Simulation summary

HSE predicts that a Zr–Ca defect pair (Zr_Ga–Ca_Ga) in β-gallium(III) oxide (charge +1, spin 1/2, on the Ga site with 6 O at a mean 2.00 Å and the Ga site with 6 O at a mean 2.00 Å, about C1 symmetry, nucleus: Ga with 6 O at 1.94 to 2.08 Å, 4.35 Å from the atom with the most spin) has a ⁶⁹Ga quadrupole coupling constant of 12.0 MHz, an EFG asymmetry (Vxx − Vyy)/Vzz of 0.27, a Voronoi spin population of the atom of 0.000 electrons and a d-projected spin magnetization within the atom's PAW sphere of 0.001 electrons.